formula  case  method  remark  net s spin on the atom (in its PAW sphere) [electrons]  net p spin on the atom (in its PAW sphere) [electrons]
amorphous In-Ga-Zn oxide (In:Ga:Zn = 1:2:1)  O atom (neighbours Zn at 1.91 Å (which has 4 O), Ga at 1.94 Å (4 O), Zn at 2.14 Å (5 O), In at 2.15 Å (6 O); 3.27 Å from the defect) at an O vacancy with two H 2.4 and 2.7 Å away (charge +1; as H2; the missing O was bonded to 1 In, 1 Ga and 1 Zn; the metals nearest to the vacant site are Ga at 2.0 Å, Zn at 2.0 Å, In at 2.9 Å, Ga at 3.1 Å and Ga at 3.2 Å)  HSE06 on r2SCAN geometries  a learned potential made the glass; this form is never the stable one in HSE06  0.003  0.037